[HSE06] Fe2OCl4 (space group C2/m, monoclinic): net magnetic moment = 0.00 μB per atom
[r2SCAN] ordered Hf0.5Zr0.5NiP (space group P-3m1, trigonal): formation energy = -1.20 eV per atom